At the DFT-LDA level, AgAuZnSiS$_{4}$ in No. 82 shows a m$_{h}$* (harmonic average over directions) of 0.886 m_e.